Calculated properties

At the r2SCAN+rVV10 level, Sr3Ag8TiNb3O13 (P-1) (wavelength: 633, thickness: 10) shows a redness a* of 18, a yellowness b* of 27, a chroma C* of 32, a share of sunlight that a flat surface absorbs of 53 %, a transmittance of daylight through a film 10 nm thick of 56 % and a width of the hyperbolic range of photon energy of 1.72 eV.

At the AMSET without the carriers' screening of phonons (r2SCAN's bands fitted to HSE06's, with spin-orbit coupling) level, RhPt3NaCs2Te6 (R-3m, no. 166) (temperature: 300, bands: hse06, carriers: holes, doping: 19) shows a mobility of holes at 300 K by AMSET of 46 cm²/(V s), a mobility of holes at 300 K by AMSET along the second-best axis of 55 cm²/(V s), a share of polar phonons in the pure crystal's scattering of holes at 300 K of 90 %, a rate at which polar phonons scatter holes in the pure crystal at 300 K of 54.6 per ps, a mobility with 10¹⁹ holes per cm³ at 300 K by AMSET of 33 cm²/(V s) and a conductivity with 10¹⁹ holes per cm³ at 300 K by AMSET of 52 S/cm.

According to r2SCAN, full-Heusler VFe2Ge has a volume of 11.9 Å³/atom.

According to r2SCAN, LaNiAsO6 (P6322) has a density of 5.68 g/cm³ and a cohesive energy of 5.16 eV/atom.

At the HSE06 level, Hf3TeSe5 (P31m, no. 157) shows a calculated band gap of 0.98 eV.

At the r2SCAN level, LaSr3Ge4O12 (Im-3m, no. 229) shows a least plasma energy over polarisations of 3.41 eV, a ratio of the second-greatest to the greatest of the three principal plasma energies of 1, a share of sunlight that a flat surface absorbs of 61 %, a transmittance of daylight through a film 10 nm thick of 98 %, a plasmonic quality −ε1/ε2 at 633 nm of 0.00 and a reflectance at 633 nm of 0.00 %.

According to r2SCAN+D4, HfCl2 (P63/mmc, no. 194) has a formation energy of -1.85 eV/atom.

According to a fit to the RPA's screening (on r2SCAN's bands), As2Cl5 (P-1) has an inverse range of the screening of 1.19 Å⁻¹.

According to r2SCAN, from the optical spectrum, Sc4Lu2SiS5 (Cmcm, no. 63) has a plasma energy of the free electrons of 3.49 eV.

At the r2SCAN level, BaC (I41/amd, no. 141) shows a formation energy of -0.06 eV/atom.

At the r2SCAN+U level, CrScTeO6 (P-31c, no. 163) shows a magnetic moment of 0.00 μB/atom.

At the r2SCAN level, Mn8FeGe7N16 (P2) shows a volume of 11.6 Å³/atom.